| Crystal | Symmetry | Method | Remark | Result |
|---|---|---|---|---|
| Cu₂DyO₂Se₂Y | P4mm, #99 | DFT-r2SCAN | 4f levels left out | E_hull 12 meV/atom; theoretical density 7.23 g/cc |
| Br₃Pr | P6₃/m, #176 | r2SCAN+rVV10 shifted to the HSE06 gap | - | refractive index at 589 nm (E ⊥ c) 2.12; c-axis refractive index at 589 nm 2.17 |
| LaPdCuAu | R3m | DFT-r2SCAN | - | reflectance at a wavelength of 450 nm 48 %; reflectance at a wavelength of 550 nm 53 %; reflectance at a wavelength of 633 nm 57 %; reflectance at a wavelength of 650 nm 57 % |
| MgCd2Te3 | Cc | r2SCAN+rVV10 | - | ratio of bulk modulus to shear modulus 3.09; longitudinal wave velocity 3.39 km s⁻¹; transverse speed of sound 1.61 km s⁻¹; average speed of sound 1.82 km s⁻¹; characteristic Debye temperature Θ 167 K; minimum lattice thermal conductivity 0.35 W/m·K |